DFT results

## a-InGaZnO (In:Ga:Zn = 1:1:4), In atom (neighbours O at 2.11, 2.12, 2.13, 2.25 and 2.25 Å; nearest metal Ga at 3.25 Å; 4.98 Å from the defect) at an O vacancy (charge +1; the missing O was bonded to 4 Zn; nearest metals Zn at 1.9 Å, Zn at 1.9 Å, Zn at 2.7 Å, Zn at 2.7 Å and Zn at 3.4 Å)
r²SCAN results
remark: a learned potential made the glass; it may ionize in a larger cell; this form is never the stable one in HSE06
s-orbital spin population in the atom's PAW sphere: 0.003 electrons
n_p↑ − n_p↓ within the atomic PAW sphere: 0.002 electrons
l = 2 spin population in the atom's PAW augmentation sphere: 0.000 electrons

## amorphous SiO₂ surface with a coverage of 4.1 OH/nm², etch step (*O)3Si(OH) + H2O(g) → (*O)2Si(OH)2 + *OH (H2O breaking the Si-O back bond, with a neighbouring group of the surface as the proton's relay), at the Si that starts bonded to O at 1.59, O at 1.62, O at 1.64 and O at 1.65 Å, whose 1.65 Å bond breaks, 1.45 nm² cell
r²SCAN+rVV10 results
remark: this method missed its lab check on barriers; a higher saddle may lie on the way; one patch of a glass that a learned potential made; one site of one small amorphous model; the surface is metastable, as it has a lower form
activation energy E_a with respect to the adsorbed reactant state: 1.48 eV
TS energy relative to isolated reactants: 0.76 eV
reverse activation energy: 1.56 eV

## gas-phase dissociative electron attachment e⁻ + InMe2(nPr) → InMe(nPr) + CH3⁻
r²SCAN-D4//ωB97X-D3(BJ) results
remark: not checked against measurements
thermodynamic energy threshold E_thr at 0 K: 2.54 eV

## electron-induced loss of a singly charged bromine cation from gas-phase CFBr leaving neutral CF and 2 free electrons
CCSD(T)//ωB97X-D3(BJ) results
thermodynamic energy threshold E_thr at 0 K: 14.33 eV

## near-surface outward diffusion of atomic C in the Si-terminated IrSi(011) slab, axes b < a < c, 1.3 C atoms/nm², from its most stable site up to 2.15 Å deep to that on the surface
RPBE + harmonic transition-state theory on rescaled rev-vdW-DF2 geometries and vibrations results
remark: not checked against measurements; a whole plane shifted sideways, so it may depend on the slab's size
log10 k (k in s⁻¹) at 200 °C: 4.5
log10 k (k in s⁻¹) at 300 °C: 6.0
log10 k (k in s⁻¹) at 400 °C: 7.0

## clean monoclinic HfO₂(001) surface, C atom (in C3H9Si; bonded to 3 H and Si; one of 3 alike) of reacted SiMe3Cl (split into C3H9Si (on O) and Cl (on Hf)), coverage 0.95 per nm²
PBEsol ΔSCF on r²SCAN+rVV10 geometries results
remark: not checked against measurements; the surface is metastable, as it has a lower form; other products may be lower
C 1s binding energy shift relative to C bonded to 3 H and one Si in gas-phase SiMe3Cl: -0.83 eV

## bare (110)-oriented tungsten surface, surface W atom (bonded to H and 10 W; level with the adsorbate-free surface's top heavy atom; one of 2 alike) beside the adsorbed product of the step aniline → NHPh* + H* (aniline dissociates at a bond to H), coverage 0.88 per nm²
r²SCAN ΔSCF on r²SCAN+rVV10 geometries results
remark: its lab check passed, but had no case like this; the product may have lower forms
W 4f7/2 binding energy (referenced to the Fermi level, calibrated to one measured line): 31.19 eV
W 4f7/2 BE shift from the substrate signal: -0.20 eV
initial-state contribution to the substrate-referenced tungsten 4f7/2 binding-energy shift: -0.06 eV
W 4f7/2 core-level shift from the substrate line (final-state part only): -0.14 eV

## β-Si₃N₄(0001) functionalized with NH₂ at 6.0/nm² and NH at 6.0/nm², band of the rock of NH2 bonded to two Si (one mode per cell) at the reacting site before the step N-MoCl4* + NH3 → N-MoCl3(NH2)* + HCl (earlier: MoCl5 binds at N-H and loses Cl as HCl; one surface proton had also moved), 1.5 nm² cell
GGA-PBEsol results
remark: such values missed their lab check in r2SCAN+rVV10; less sure, as it couples to atoms that were held
harmonic wavenumber: 778 cm⁻¹

## corundum-type gallium oxide, Ta on the Ga site (Ta_Ga), charge +2, no free-carrier scattering, 1e20 defects/cm³, 300 K, relaxation-time approximation
HSE06 (partly with r²SCAN force constants) + T-matrix and Boltzmann transport results
remark: the same calculation in r2SCAN missed its lab check on dopants that give free carriers; the defect's scattering is probably a little low
phonon frequency at 50% thermal conductivity accumulation: 2.3 THz
phonon mean-free-path threshold below which 50% of heat conduction occurs: 53 nm

## bare TiN(100) surface, reaction AlMe2(OiPr) → AlMe(OiPr)* + Me* (AlMe2(OiPr) = isopropoxodimethylaluminium), 1.16 nm² cell
r²SCAN+rVV10 results
q_B(reacting Al, TS) from Bader charge analysis: 1.94 e
q_B(reacting C, TS) from Bader charge analysis: -0.42 e

## amorphous InGaZnO4 of low density (4.75 g/cm³), O atom (bonded to 1 In, 1 Ga and 1 Zn at 1.83 to 2.05 Å), defect-free, quenched sample 1
r²SCAN results
remark: such values missed their lab check; a learned potential made the glass
¹⁷O quadrupole coupling constant (C_Q): 4.46 MHz
quadrupolar asymmetry parameter η_Q: 0.31

## amorphous In-Ga mixed oxide with a molar In-to-Ga ratio of 3:1, O atom (neighbours Ga at 1.91 Å (which has 4 O), Ga at 1.98 Å (4 O), In at 2.23 Å (5 O), In at 2.27 Å (5 O)), defect-free, quenched sample 1, 1 eV broadening, energy scale calibrated to ZnO's measured peak
r²SCAN with half a core hole results
remark: not checked against measurements; a learned potential made the glass
O K-edge absorption cross section at the 1st of 2 peaks: 1.20 Mb
maximum cross-section σ_max of O K-edge absorption peak 2 of 2: 1.21 Mb

## gas-phase reaction Rh(iPr-amd)(cod) → Rh(iPr-amd) + cod, cod: 1,5-cyclooctadiene, iPr-amd: N,N'-diisopropylacetamidinato
a collision-limit estimate on ωB97M-V//PBE0-D3(BJ) results
remark: not checked against measurements; the functionals disagree widely; a ground state's spin is unsure
common logarithm of an upper bound on the high-pressure-limit rate constant in s⁻¹ at 200 °C: -16.0
common logarithm of an upper bound on the high-pressure-limit rate constant in s⁻¹ at 300 °C: -9.5
common logarithm of an upper bound on the high-pressure-limit rate constant in s⁻¹ at 400 °C: -5.0

## Ru (P63/mmc), I2 stacking fault on (0001), under 2% tensile biaxial strain in the plane
LDA on r²SCAN geometries results
remark: not checked against measurements
planar fault energy: 746 mJ/m²

## P21/c monoclinic phase of Hf₀.₅Zr₀.₅O₂ with Ce dopants occupying 6.25% of cation sites, clamped to the polar phase's (001) plane at -3% biaxial strain, in its own lowest orientation, one quasi-random Hf15Zr15Ce2O64 cell
GGA-PBEsol results
remark: not checked against measurements
min(a_pc, b_pc, c_pc): 4.909 Å
intermediate axis length of the pseudocubic unit cell: 5.103 Å
largest of the three pseudocubic cell lengths: 5.439 Å

## gas-phase reaction BMe2 → BMe + Me
PBE0-D3(BJ) results
remark: not checked against measurements
BDE_298: 339.7 kJ/mol
reaction entropy ΔS_r (298 K, 1 bar): 127 J/(mol K)

## rhenium (P6₃/mmc), neutral vacancy (V_Re)
RPBE on rescaled r²SCAN geometries results
remark: not checked against measurements
defect formation energy: 3.1 eV

## the gas-phase reaction PMe2I → PMe2 + I
a collision-limit estimate on ωB97M-V//PBE0-D3(BJ) results
remark: not checked against measurements
common logarithm of an upper bound on the high-pressure-limit rate constant in s⁻¹ at 200 °C: -7.8
common logarithm of an upper bound on the high-pressure-limit rate constant in s⁻¹ at 300 °C: -3.6
common logarithm of an upper bound on the high-pressure-limit rate constant in s⁻¹ at 400 °C: -0.7

## wurtzite-phase Al₀.₇₅Sc₀.₂₅N in which phosphorus occupies 2.08% of the anion positions, stress-free, one quasi-random Al36Sc12PN47 cell
r²SCAN+rVV10 results
remark: not checked against measurements
unit-cell parameter a: 3.240 Å
c: 5.004 Å

## MoCl₅* dissociation to MoCl₄* + Cl* on Cl/Mo(110) with an initial coverage of 5.3 Cl atoms/nm², 1.12 nm² cell
RPBE//rev-vdW-DF2 results
remark: this method puts whole depositions too far uphill; the layer rearranges into a higher form than its reference, and a lower one may exist; it may split as it lands
ΔE_rxn (species adsorbed separately): -0.95 eV

## substitutionally doped 2H-MoTe₂ (P63/mmc, Nb on Mo, site fraction 12.5%, N_Nb = 1.6×10²¹ cm⁻³), bulk layered crystal, periodic array of neutral dopants, at the undoped r2SCAN+rVV10 lattice, no spin-orbit coupling
r²SCAN on r²SCAN+rVV10 geometries results
remark: the same calculation in HSE06 missed its lab check; the sampled k-points may miss some valleys
optical effective mass of the undoped host with the same number of holes in a jellium background: 1.44 m_e
unscreened ħω_p (undoped host, same hole concentration in jellium): 1.25 eV

## V_O–2H complex near the interface of a-Al₂O₃ on a-InGaZn₄O₇, 0.7 Å into the amorphous Al2O3 from interface 1
r²SCAN results
remark: one site in one model; includes a wider rearrangement of the stack; a lower structure may be missing; not checked against measurements
binding energy of 2 H relative to free atoms (positive = bound), in charge state +2 before and after: 5.07 eV

## As2Se3 (C2/m), interstitial O
r²SCAN+rVV10 with HSE06 band edges results
remark: a further charge may be stable; a lower state may be missing; this method missed its lab check
maximum stable charge state, q_max: 0.00 e
lowest stable defect charge state: -2 e

## OH-terminated amorphous Al₂O₃ (7.2 OH nm⁻²), reaction [C5H7O2]* + Mo(NtBu)2(NMe2)2 → NMe2* + [C5H7O2]Mo(NtBu)2(NMe2) (Mo(NtBu)2(NMe2)2 = bis(tert-butylimido)bis(dimethylamido)molybdenum) at a full inhibitor layer of acetylacetone (enol) (bound by Hacac + OH* → C5H7O2* + H2O; 3.6 per nm²), 1.11 nm² cell
r²SCAN+rVV10 results
remark: not checked against measurements; a lower path may exist; crowded by its periodic images; from a constrained structure, not a true saddle; one patch of a glass that a learned potential made; the slab has a lower form
reaction barrier from the adsorbed state: 6.13 eV

## LuPd3 (Pm-3m), r2SCAN structure
r²SCAN with spin–orbit coupling + Boltzmann transport with a constant relaxation time results
remark: the same calculation in r2SCAN missed its lab check on Hall coefficients for a constant mean free path
weak-field ordinary Hall coefficient at 295 K: 1.32 ×10⁻¹⁰ m³/C

## Si-N bond scission by aqueous H₃PO₄ in Si(OH)₂F-NHSiH₃ (a model cluster for Si3N4), 3 further explicit waters, etchant at 1 mol/L, associative path
LC-ωPBE-D3(BJ)/SMD//B3LYP-D4 results
remark: this method missed its lab check
G_rel of the product complex (25 °C, reference: infinitely separated reactants): -27.2 kJ/mol

## gaseous N2
PBE0-D3(BJ) results
N-N distance: 1.09 Å

## the gas-phase dissociation Ru(tBu-dad)⁻ → Ru + tBu-dad⁻, tBu-dad: 1,4-di-tert-butyl-1,4-diazabutadiene
ωB97M-V//ωB97X-D3(BJ) results
remark: not checked against measurements; an atom's spin-orbit lowering may be too small
ΔE of dissociation at 0 K: 2.67 eV

## a-InGaZnO (In:Ga:Zn = 1:1:2), O atom (neighbours Ga at 1.84 Å (which has 4 O), Zn at 2.03 Å (4 O), In at 2.22 Å (5 O), Zn at 2.25 Å (4 O); 3.79 Å from the defect) at an O vacancy holding one H (charge -1; as H on metal; the missing O was bonded to 2 In and 2 Zn; nearest metals Zn at 1.6 Å, In at 1.9 Å, Zn at 2.3 Å, In at 2.8 Å and Zn at 3.5 Å)
r²SCAN results
remark: such values missed their lab check; a learned potential made the glass; metals trap two of the electrons, and in HSE06 such forms are almost never as stable as charge +1
¹⁷O quadrupole coupling constant (C_Q): -2.21 MHz
quadrupolar asymmetry parameter η_Q: 0.53

## dimerized Ge(100)-(2×1) slab with one Ge–OH and one Ge–H bond per dimer (all Ge–OH on the same side of the row), band of the bend of OH bonded to Ge (mixed with the rock of CH3 bonded to C; the higher in wavenumber of 2 such; one mode per cell) at the reacting site after the step O-H* + Hf(NEtMe)4 → O-Hf(NEtMe)3* + HNEtMe, 1.3 nm² cell
r²SCAN+rVV10 results
remark: the product may have lower forms
harmonic wavenumber: 1091 cm⁻¹

## bare (100)-oriented copper surface, ordered monolayer of the phosphonic acid C10H6F17O3P (R-PO(OH)2 → RPO3H* + ½ H2, R = 1H,1H,2H,2H-perfluorodecyl)
rev-vdW-DF2 results
remark: this kind of calculation missed its lab check
molecular areal density of lowest energy per molecule (candidates 2.25, 2.63 and 3.16): 2.63 molecules/nm²

## Ta-Sn compound TaSn₂ (Fddd), r2SCAN structure, axes a < b < c
r²SCAN + Boltzmann transport with a constant relaxation time results
remark: this method missed its lab check on Hall coefficients for a constant mean free path
low-field Hall coefficient R_0 for H ∥ a at T = 295 K: -5.33 ×10⁻¹⁰ m³/C
ordinary low-field Hall coefficient R_H for B ∥ b at 295 K (negative for electrons): -3.89 ×10⁻¹⁰ m³/C
ordinary Hall coefficient R_0 in the low-field limit (T = 295 K, H ∥ c, negative for electrons): 1.82 ×10⁻¹⁰ m³/C
low-field ordinary Hall constant at 295 K, averaged over field directions (positive if hole-like): -2.46 ×10⁻¹⁰ m³/C